formula & space group & functional & m*/m$_{band}$ (Gutzwiller approximation) & Sommerfeld coefficient γ per formula unit in the Gutzwiller approximation [mJ/(mol K²)] & single-axis root-mean-square local moment of the most magnetic atom in the Gutzwiller approximation [μ_B] \\
\hline
LuYRh$_{2}$ & Fm$\bar{3}$m & PBEsol+Gutzwiller & 1.03 & 4.5 & 1.10 \\
TiIn & P4/mmm & PBEsol+Gutzwiller & 1.13 & 4.1 & 1.59 \\